{"formula": "Heusler Ru2TaGa", "sg": "Fm-3m, #225", "xc": "r2SCANh", "volume [Å³ per atom]": 14}
{"formula": "MgV2F12", "sg": "R-3, #148", "xc": "r2SCAN+U+rVV10", "volume [Å³ per atom]": 12}
{"formula": "Pt4Bi3Sb5", "sg": "R3, #146", "xc": "PBEsol", "volume [Å³ per atom]": 24}
{"formula": "Hf6C5Sb2", "sg": "R-3m", "xc": "r2SCAN+rVV10", "volume [Å³ per atom]": 16}
{"formula": "molybdenum(III) oxide (Mo2O3)", "sg": "Ia-3, #206", "xc": "r2SCAN+U", "volume [Å³ per atom]": 12}
{"formula": "HfAl2", "sg": "P6_3/mmc, #194", "case": "spin-restricted", "xc": "r2SCAN", "volume [Å³ per atom]": 17}
{"formula": "MgHf23C12N12", "sg": "Pm", "xc": "r2SCAN", "volume [Å³ per atom]": 12}
{"formula": "BaMgTe2", "sg": "I-42d, #122", "xc": "r2SCAN+rVV10", "volume [Å³ per atom]": 37}